DFT results

[r2SCAN+rVV10 shifted to the HSE06 gap] triclinic C13H19ClO3 (P-1, no. 2): onset of direct absorption at 1 per μm = 5.37 eV, calculated onset above band gap = 0.04 eV, onset of direct absorption at 10 per μm = 7.15 eV, direct absorption at 589 nm = 0.00 per μm, efficiency of an ideal solar cell 0.5 μm thick by direct absorption = 0.0 %
[r2SCAN+rVV10 shifted to the HSE06 gap] monoclinic C6H5N5 (Cc, no. 9): onset of direct absorption at 1 per μm = 4.21 eV, calculated onset above band gap = 0.09 eV, onset of direct absorption at 10 per μm = 4.21 eV, direct absorption at 589 nm = 0.00 per μm, efficiency of an ideal solar cell 0.5 μm thick by direct absorption = 0.0 %
[r2SCAN shifted to the HSE06 gap] tetragonal Sr2ScHO3 (P4/nmm, no. 129): onset of direct absorption at 1 per μm = 5.16 eV, calculated onset above band gap = 0.33 eV, onset of direct absorption at 10 per μm = 5.72 eV, direct absorption at 589 nm = 0.00 per μm, efficiency of an ideal solar cell 0.5 μm thick by direct absorption = 0.0 %
[r2SCAN shifted to the HSE06 gap] rhombohedral InHf3F15 (R-3c, no. 167): onset of direct absorption at 1 per μm = 8.72 eV, calculated onset above band gap = 0.16 eV, onset of direct absorption at 10 per μm = 8.86 eV, direct absorption at 589 nm = 0.00 per μm, efficiency of an ideal solar cell 0.5 μm thick by direct absorption = 0.0 %
[r2SCAN+rVV10 shifted to the HSE06 gap] orthorhombic C7H14INaO6 (C2221, no. 20): onset of direct absorption at 1 per μm = 6.23 eV, calculated onset above band gap = 0.00 eV, onset of direct absorption at 10 per μm = 6.60 eV, direct absorption at 589 nm = 0.00 per μm, efficiency of an ideal solar cell 0.5 μm thick by direct absorption = 0.0 %
[r2SCAN+U shifted to the HSE06 gap] triclinic Li4Mn3O7 (P-1, no. 2): onset of direct absorption at 1 per μm = 3.06 eV, calculated onset above band gap = 0.31 eV, onset of direct absorption at 10 per μm = 4.03 eV, direct absorption at 589 nm = 0.00 per μm, efficiency of an ideal solar cell 0.5 μm thick by direct absorption = 3.6 %
[r2SCAN+rVV10 shifted to the HSE06 gap] monoclinic Rb2YP2S7 (C2, no. 5): onset of direct absorption at 1 per μm = 3.59 eV, calculated onset above band gap = 0.34 eV, onset of direct absorption at 10 per μm = 4.37 eV, direct absorption at 589 nm = 0.00 per μm, efficiency of an ideal solar cell 0.5 μm thick by direct absorption = 1.1 %
[r2SCAN+rVV10 shifted to the HSE06 gap] trigonal RbSrLaBr6 (P-31c, no. 163): onset of direct absorption at 1 per μm = 5.84 eV, calculated onset above band gap = 0.11 eV, onset of direct absorption at 10 per μm = 6.14 eV, direct absorption at 589 nm = 0.00 per μm, efficiency of an ideal solar cell 0.5 μm thick by direct absorption = 0.0 %
[r2SCAN shifted to the HSE06 gap] monoclinic lanthanum ultraphosphate (P21/c, no. 14): onset of direct absorption at 1 per μm = 7.61 eV, calculated onset above band gap = 0.04 eV, onset of direct absorption at 10 per μm = 7.92 eV, direct absorption at 589 nm = 0.00 per μm, efficiency of an ideal solar cell 0.5 μm thick by direct absorption = 0.0 %
[r2SCAN+rVV10 shifted to the HSE06 gap] CsNaAl2Br8 (R-3): onset of direct absorption at 1 per μm = 5.80 eV, calculated onset above band gap = 0.14 eV, onset of direct absorption at 10 per μm = 6.49 eV, direct absorption at 589 nm = 0.00 per μm, efficiency of an ideal solar cell 0.5 μm thick by direct absorption = 0.0 %
[r2SCAN+rVV10 shifted to the HSE06 gap] tetragonal CaGaAlSe4 (P4/nbm, no. 125): onset of direct absorption at 1 per μm = 3.53 eV, calculated onset above band gap = 0.24 eV, onset of direct absorption at 10 per μm = 4.22 eV, direct absorption at 589 nm = 0.00 per μm, efficiency of an ideal solar cell 0.5 μm thick by direct absorption = 1.0 %
[r2SCAN+rVV10 shifted to the HSE06 gap] RbBaDyBr6 (P-31c) (remark: 4f levels left out): onset of direct absorption at 1 per μm = 5.82 eV, calculated onset above band gap = 0.10 eV, onset of direct absorption at 10 per μm = 5.87 eV, direct absorption at 589 nm = 0.00 per μm, efficiency of an ideal solar cell 0.5 μm thick by direct absorption = 0.0 %